First-principles data

Within HSEsol, tetragonal AuCsBr3 perovskite (space group I4/mmm) is found to have a theoretical band gap of 1.21 eV. Experiment gives AuCsBr3 (I4/mmm) a band gap of 1.6 eV.

Within r2SCAN+U+rVV10, CrFeCl4 (space group P2_12_12) is found to have a volume of 21.4 Å³ per atom.